Computed values

crystal & case & functional & remark & result \\
\hline
methylated amorphous SiO$_2$ as a model for SiOCH, with 2.8 Si–CH$_3$ nm⁻² and 1.4 OH nm⁻² & reaction C3H9Si* + H2 → C3H10Si + H* at a full inhibitor layer of hexamethyldisilazane (bound by SiMe3(NHSiMe3) + H* → SiC3H9* + SiC3H11N; 0.7 per nm²), 1.45 nm² cell & r²SCAN+rVV10 & this method missed its lab check on layers' densities and losses; one patch of a glass that a learned potential made; the slab may have a lower form & activation barrier relative to the adsorbed state 2.62 eV; E$_{TS}$ relative to the separated reactants 2.55 eV; ΔE$_r$ for forming the adsorbed products from the non-interacting reactants 0.91 eV; reaction energy from the separated reactants to the separated products 1.37 eV; ΔE$_{des}$ (gaseous product) 0.45 eV \\
(111) surface of silicon with every outermost atom terminated by a single hydrogen atom & etch step (*Si)GeH(OH)2 + HCl(g) → *SiH + GeHCl(OH)2(g) (HCl breaking the last Ge-Si back bond), 1.15 nm² cell & HSE06-D3(BJ)//r²SCAN+rVV10 with a ωB97M-V cluster correction & r2SCAN+rVV10 missed its lab check on barriers & E$_a$ (from the adsorbed state) 1.79 eV; TS energy relative to isolated reactants 1.47 eV; ΔE‡_rev (adsorbed products → TS) 2.00 eV \\
H-covered Si(001)-2×1 & reaction SiH4(g) + H* → SiH3* + H2(g) (exchange with a surface group; the two bonds swap partners) at a surface Ge atom next to Ge, 2.36 nm² cell & RPBE//r²SCAN+rVV10 & not checked against measurements & E$_a$ from the adsorbed state 2.44 eV; E$_{TS}$ relative to separated reactants 2.62 eV; ΔE‡_rev (adsorbed products) 2.73 eV; overall activation energy, largest rise from any state to a later one, with desorption included 2.62 eV \\
beta-Si$_3$N$_4$ (0001) with 6.0 OH and 6.0 NH groups per nm² & reaction O-H* + HfCp2Cl2 → O-Hf(C5H5)2Cl* + HCl (HfCp2Cl2 = dichlorobis(cyclopentadienyl)hafnium), 1.50 nm² cell & r²SCAN+rVV10 & this method missed its lab check on barriers; the saddle may be that of another motion; the slab has a lower form & activation barrier relative to the adsorbed state 0.84 eV; E$_{TS}$ relative to the separated reactants 0.06 eV \\
amorphous MoO$_3$ slab with a surface OH density of 4.1 per nm², modeling the native oxide on molybdenum & reaction MoOF4 → MoOF3* + F*, 1.46 nm² cell & optB88-vdW//r²SCAN+rVV10 & r2SCAN+rVV10 missed its lab check on barriers; from a constrained structure, not a true saddle; one patch of a glass that a learned potential made & activation barrier relative to the adsorbed state 1.13 eV; E$_{TS}$ relative to the separated reactants 0.12 eV \\
hydroxylated monoclinic HfO$_2$(001) with 7.6 bridging OH/nm² & reaction O-H* + ZrCp(NMe2)3 → O-Zr(C5H5)(NMe2)2* + HNMe2 (first ligand exchange), 1.06 nm² cell & rev-vdW-DF2//r²SCAN+rVV10 & r2SCAN+rVV10 missed its lab check on barriers; a lower path may exist; crowded by its periodic images & E$_a$ from the adsorbed state 0.11 eV; E$_{TS}$ relative to separated reactants -0.79 eV; ΔE‡_rev (adsorbed products) 0.59 eV \\